First-principles data

2H beta-GaSe, Au-for-Ga substitution (Au_Ga), 1 in 16 by HSE06+D3(BJ) (remark: doubtful: the step to a band edge, which was taken from another method's bands, may not hold here) -> calculated gap between filled and empty levels 0.504 eV
orthorhombic Mg3 Mo1 N3 [Cmcm] by HSE06 -> calculated gap between filled and empty levels 0.000 eV
trigonal Ga2 In6 Se5 Te3 [P3m1], neutral In vacancy (V_In) (site 4 of 6), 48-atom cell by rVV10 -> calculated gap between filled and empty levels 0.000 eV
WO3 [P4/nmm], Hf substituting for W, 12.5% Hf by HSE06 -> calculated gap between filled and empty levels 0.000 eV
cubic Mn1 S4 Sc2 [Fd-3m], neutral antisite Mn on the Sc sublattice (Mn_Sc), 28-atom cell by PBEsol (remark: not the ground state) -> calculated gap between filled and empty levels 0.000 eV
TaNbAsP [Pc] by r2SCAN -> calculated gap between filled and empty levels 0.000 eV
Ruddlesden-Popper Ba2ZrO4 [I4/mmm], Lu-for-Ba substitution (Lu_Ba), 1 in 10 by HSE06 -> calculated gap between filled and empty levels 0.000 eV
BaCu2SnSe4 [Ama2], Ga substituting for Sn, 1 in 4 by HSE06 (remark: doubtful: a missing or small moment may come from starting with too little spin, or none) -> calculated gap between filled and empty levels 0.000 eV
monoclinic Al1 Ga7 N6 P2 [Pm] by rev-vdW-DF2 -> calculated gap between filled and empty levels 0.000 eV
Hf3Zr2S6Se4 [P3m1], neutral Hf vacancy (next to 6 Se), 45-atom cell by r²SCAN+rVV10 (remark: doubtful: the moment doesn't fit the electron count, so bands are partly filled on this k-mesh) -> calculated gap between filled and empty levels 0.000 eV
cubic BaSi2, Cu-for-Si substitution (Cu_Si), 1 in 32 by LDA -> calculated gap between filled and empty levels 0.000 eV
monoclinic Ge12 Si3 Sn1 [Pm], neutral antisite Ge on the Si sublattice (Ge_Si) (site 3 of 3), 32-atom cell by rVV10 -> calculated gap between filled and empty levels 0.049 eV